We ran rev-vdW-DF2 on the band of the scissor of BH2 bonded to Ge and Si (one mode per cell) at the reacting site after the step BH3(g) → BH2* + H* (at the two atoms of one dimer (bare Si and bare Ge)) on otherwise H-passivated Si(001)-(2×1) surface (cell area 2.4 nm²) (remark: not checked against measurements; the product may have lower forms) and found that its infrared intensity (per cell, field normal to the surface) is 8.5 km/mol.

We ran DFT-PBEsol on the band of the Al-O stretch of OH bonded to two Al (mixed with the motion of the slab's own bonds; one mode per cell) at the reacting site after the step O-H* + SiCl4 → O-SiCl3* + HCl on α-Al₂O₃(0001) (hydroxylated, bridging OH: 15.3 nm⁻²) (cell area 1.4 nm²) (remark: not checked against measurements; the product may have lower forms; less sure, as it couples to atoms that were held) and found that its infrared intensity (per cell, field normal to the surface) is 22 km/mol.

When the band of the O-H stretch of OH bonded to Hf (the lower in wavenumber of 2 such; one mode per cell) at the reacting site after the step Hf-O-H* + SiCl4 → Hf-O-SiCl3* + HCl (earlier: HfCl4 binds at O-H and loses Cl as HCl, then H2O replaces the grafted group's Cl with OH, releasing HCl (three times)) on (101)-oriented alpha-cristobalite SiO₂ with 4.9 Q3 Si-OH surface sites per nm² (cell area 1.6 nm²) is calculated with DFT-PBEsol (remark: not checked against measurements; a dipole slope is far from the other methods'; the product may have lower forms; rough, from few k-points), the infrared intensity (per cell, summed over both in-plane directions) is 45 km/mol.

When the band of the bend of GeH bonded to three Ge (2 modes per cell) at the reacting site before the step I* + H* → HI(g) (at facing atoms of two dimer rows (Ge-I and Ge-H)) on otherwise pristine 2×1-reconstructed germanium (001) surface (cell area 2.6 nm²) is calculated with DFT-PBEsol (remark: not checked against measurements; rough, from few k-points), the infrared intensity (per cell, summed over both in-plane directions) is 1100 km/mol.